Simulation summary

bixbyite In2O3 in Ia-3, #206, vacancy–tungsten complex (V_In–W_In), charge +1, spin 1/2, on the In site with 6 O at a mean 2.18 Å and the In site with 6 O at a mean 2.19 Å, about C1 symmetry, nucleus: In with 6 O at 2.07 to 2.30 Å, 2.3 Å from the atom with the most spin
functional: r2SCAN on HSE06 geometries
remark: this charge is never the stable one
quadrupolar coupling constant CQ of ¹¹⁵In: 96.9 MHz
spin density integrated over the atom's Voronoi cell: -0.006 electrons